Formula, Space group, Method, Remark, Density of states within about 0.4 eV of the Fermi energy [states/eV per atom]
YbCu2, P63/mmc, r²SCAN+rVV10, "doubtful: the average over energy may be far from the value at the Fermi level itself, and can even change the other way", 2.647